Within MACE-MPA-0 (machine-learned potential), the (110) surface of rock-salt ScS (Fm-3m) (7.3 Å film) is found to have a surface formation energy of 0.87 J m⁻². rock-salt HfN (Fm-3m) was studied in WC, where its D(E) averaged from about 0.2 eV below to about 0.2 eV above E_F equals 0.291 states/eV per atom and its mean Fermi velocity ⟨v_F⟩ equals 11.35 10⁵ m/s.